formula	symmetry	system	method	result
In₄BiSb₃	I4mm, No. 107	at 2 GPa	PBEsol	V/N 26.8 Å³/atom
TiNbAl₂	Pmn2₁, No. 31	-	r2SCAN	ρ_calc 4.943 g/cc; average nearest-neighbor distance 2.728 angstrom; a-axis length 4.582 angstrom; b lattice parameter 5.224 angstrom; unit cell dimension c 5.465 angstrom; mean separation ⟨d⟩ between titanium and its 12 closest neighbors 2.862 angstrom